Computed values

| formula | symmetry | case | method | remark | formation energy E_f [eV] |
|---|---|---|---|---|---|
| Zn6S5Se | Pm, no. 6 | V_S^× (site 4 of 5), relative to the pure elements, supercell of 24 atoms | DFT-LDA | doubtful: it includes the strain energy of another functional's geometry | 4.58 |
| Mg3Pd12Ga | P4/mmm | neutral Pd vacancy (site 4 of 5), 32-atom cell, from the pure elements | DFT (PBEsol) | - | 1.35 |